{"compound": "InGaZnO4 (amorphous, low density, 5.53 g/cm³)", "system": "O atom (bonded to 1 In and 2 Ga; 2.73 Å from the defect) at an O vacancy holding two H (charge 0; as two H on metals; the missing O was bonded to 2 In and 2 Zn; nearest metals In at 2.0 Å, Zn at 2.2 Å, In at 2.3 Å, Zn at 2.5 Å and Zn at 3.5 Å)", "method": "HSE06 on r²SCAN geometries", "remark": "such values missed their lab check; a learned potential made the glass", "electric quadrupole coupling constant C_Q of the O-17 nucleus [MHz]": 5.71}